DFT results

HISS gives an O vacancy holding one H in amorphous In-Ga-Zn oxide (In:Ga:Zn = 3:1:1) (remark: a learned potential made the glass; not checked against measurements) a σ(ΔE) over sites per H for vacancy filling from H₂(g), q_empty = 0, q_filled = +1, EF = E_CBM of 0.52 eV and a σ(ΔE) over sites per H for vacancy filling from H₂(g), q_empty = +2, q_filled = +1, EF = E_CBM of 0.49 eV.

scalar-relativistic LDA gives the Lu + W system (two neutral atoms in free space) (lowest electronic state found, relative to the separate atoms) (remark: not checked against measurements) an E_int at R = 0.4 Å of 9971.9 eV, an E_int at R = 0.45 Å of 6938.9 eV, an E_int at R = 0.5 Å of 4887.8 eV, an E_int at R = 0.6 Å of 2490.3 eV, an E_int at R = 0.7 Å of 1327.1 eV and an E_int at R = 0.8 Å of 744.8 eV.